hydroxylated monoclinic ZrO2 (-111) facet with 4.5 μ-OH groups per nm², C atom (bonded to H and 2 C; one of 5 alike) of intact adsorbed PhSH, 0.75 nm⁻² coverage by r2SCAN on r2SCAN+rVV10 geometries (remark: at best metastable, as a reacted form is lower) -> initial-state Bader charge of C (no core hole) 0.01 e, QTAIM charge of C in the presence of the core hole, including the hole's charge -1.25 e, core-hole-induced increase in the adsorbate's Bader electron count (overestimates CT) 0.11, initial-state ΔBE(C 1s) range across like atoms (max − min) 0.13 eV
4H-carborundum (space group P63mc, #186), Al_Si-C_i pair, 4H host, complex of charge -1 spanning the Si site (4 C atoms 1.88–1.89 Å away) and the C site (4 Si atoms 1.88–1.90 Å away) by r2SCAN meta-GGA -> Bader charge of one C atom 1.1 Å from the defect center -1.42 e, Bader charge of one C atom 1.4 Å from the defect center -1.54 e, Bader charge of one C atom 2.2 Å from the defect center -2.74 e, Bader charge of one Si atom 2.4 Å from the defect center 2.79 e, Bader charge of one Si atom 2.5 Å from the defect center 2.74 e, Bader charge of one C atom 2.5 Å from the defect center -2.79 e
hydroxylated monoclinic HfO2 (001) facet with 7.6 μ-OH groups per nm², C atom (bonded to 3 H and N; one of 8 alike) of intact adsorbed Hf(NMe2)4, 0.95 nm⁻² coverage by r2SCAN on r2SCAN+rVV10 geometries (remark: at best metastable, as a reacted form is lower) -> initial-state Bader charge of C (no core hole) 0.32 e, QTAIM charge of C in the presence of the core hole, including the hole's charge -0.77 e, core-hole-induced increase in the adsorbate's Bader electron count (overestimates CT) 0.16, initial-state ΔBE(C 1s) range across like atoms (max − min) 0.31 eV
Si(100)-(2×1), with one OH and one H on each dimer, and every OH on the same side of the row, C atom (in C10H10Ni; bonded to H, 2 C and Ni; one of 8 alike) of reacted NiCp2 (inserted into a surface Si-Si bond), coverage 0.85 per nm² by r2SCAN on r2SCAN+rVV10 geometries (remark: the surface is metastable, as it has a lower form; other products may be lower) -> initial-state Bader charge of C (no core hole) -0.06 e, QTAIM charge of C in the presence of the core hole, including the hole's charge -1.24 e, core-hole-induced increase in the adsorbate's Bader electron count (overestimates CT) 0.21, initial-state ΔBE(C 1s) range across like atoms (max − min) 0.53 eV